First-principles data

| Formula | Symmetry | System | Method | Remark | Result |
|---|---|---|---|---|---|
| monoclinic C$_{6}$H$_{9}$N$_{3}$S$_{2}$ | P2$_{1}$ | biaxially strained by +1.2% in the (001) plane | rVV10 | - | conduction-band effective mass 1.95 m_e |
| trigonal Ag$_{3}$AlGa$_{2}$S$_{6}$ | P31c | - | rSCAN | - | conduction-band effective mass 0.38 m_e |
| tetragonal NiIn$_{4}$Ag | P4/mmm | biaxially strained by +1.5% in the (001) plane | LDA | - | computed band gap E$_{g}$ 0.0 eV |
| hexagonal MgMoN$_{2}$ | P6$_{3}$/mmc | biaxially strained by +3% in the (0001) plane | GGA-PBEsol | doubtful: the gap is so narrow that the bands may be inverted | directionally averaged hole effective mass (harmonic mean) 0.377 m_e |